Computed values

Formula & Symmetry & Case & Functional & Remark & Result \\
\hline
TaCr$_{2}$C$_{2}$P & P6$_{3}$/mmc, #194 & j: 0.35, double counting: fixed, bands: r2scan, kelvin: 600 & r2SCAN+DMFT at 600 K with J = 0.35 eV and a fixed double counting & - & magnetic-ion character at the poorer band edge in DMFT, set to 0 if gapless or if a wide band determines the gap 0.00 % \\
CoMnGaCrN$_{4}$ & Amm2, #38 & - & DFT-r2SCAN & - & density 6.11 g/cm³; energy relative to the most stable decomposition products 199 meV/atom; energy of cohesion 4.51 eV/atom; DOS(E$_{F}$) 0.14 per eV per atom \\
TiV$_{2}$N$_{3}$ & P$\bar{3}$m1, #164 & double counting: following, bands: r2scan, kelvin: 600 & r2SCAN+DMFT at 600 K, paramagnetic & - & DMFT bandgap E$_{g}$ in the PM phase 0.0 eV \\
ScGa$_{4}$N$_{5}$ & Cmc2$_{1}$, #36 & - & DFT-r2SCAN & - & computed bandgap 2.6 eV \\
BaCa2O3 & Pmma & - & DFT-r2SCAN & - & ΔE$_{f}$ -3.0 eV/atom \\
α-Zr & P63/mmc & - & DFT-r2SCAN & - & net spin moment 0.0 μB/atom \\
MnZrO3 & P63cm & - & r2SCAN+U & - & mean atomic volume 12 Å³ per atom \\
Ga$_{7}$C & C2/m, #12 & - & DFT-r2SCAN & - & ΔE$_{f}$ 0.0 eV/atom \\
BaZn$_{2}$S$_{3}$ & P4$_{2}$/mnm, #136 & - & DFT-r2SCAN & - & computed lowest direct bandgap 2.41 eV \\
Na$_{2}$ZrO$_{3}$ & C2/c, #15 & - & DFT-HSE06 & - & net spin moment 0.0 μB/atom \\
SrW$_{2}$O$_{7}$ & P1, #1 & - & DFT-r2SCAN & - & ΔE$_{f}$ -2.6 eV/atom \\
LaAg$_{3}$Zn$_{5}$ & P4/mmm, #123 & spin-restricted & DFT-r2SCAN & - & mean atomic volume 18 Å³ per atom \\
GeV$_{2}$S$_{5}$ & R$\bar{3}$m, #166 & - & r2SCAN+rVV10 & - & ΔE$_{f}$ -0.8 eV/atom \\
InVO$_{4}$ & P2$_{1}$/m, #11 & - & DFT-r2SCAN & - & electronic dielectric permittivity ε$_{el}$ (r2SCAN meta-GGA) 6.53 \\
GeMoO$_{4}$ & P2$_{1}$/c, #14 & - & DFT-r2SCAN & the magnetic order is undecided & net spin moment 0.0 μB/atom \\
CoTi$_{7}$N$_{8}$ & Fm$\bar{3}$m, #225 & double counting: fixed, bands: pbesol, kelvin: 600 & PBEsol+DMFT at 600 K with a fixed double counting, paramagnetic & - & DMFT bandgap E$_{g}$ in the PM phase 0.0 eV; largest long-lived local moment along one axis in paramagnetic DMFT 1.93 μB; largest equal-time local moment ⟨m_z²⟩^(1/2) from dynamical mean-field theory (DMFT) 2.09 μB \\
ScWB4 & Cmmm & - & DFT-r2SCAN & - & ΔE$_{f}$ -0.6 eV/atom \\
LiBH4 & Pnma & - & r2SCANh & - & computed bandgap 8.3 eV \\
BaPdSc$_{2}$O$_{6}$ & C2/m, #12 & - & DFT-r2SCAN & - & ΔE$_{f}$ -2.7 eV/atom \\
Ti$_{4}$Mn$_{2}$Al & R$\bar{3}$m, #166 & - & DFT-r2SCAN & - & bulk modulus 91 GPa \\
Cs$_{9}$(CN)$_{2}$Cl$_{7}$ & P31m, #157 & - & DFT-r2SCAN & - & net spin moment 0.0 μB/atom \\
NiIrCl$_{5}$ & C2/m, #12 & - & r2SCAN+U+rVV10 & the magnetic order is undecided & saturation magnetization 0.16 T; magnetic energy difference ΔE = E$_{other}$ − E$_{FM}$ (lowest-energy other order) 0.0 meV per magnetic atom \\
CuAl2-type FeGe$_{2}$(101) & - & - & DFT-PBEsol & - & electron work function 4.5 eV \\
TiO(NO$_{2}$)(NO$_{3}$) & P$\bar{1}$, #2 & - & r2SCAN+U+rVV10 & - & ΔE$_{f}$ -1.1 eV/atom \\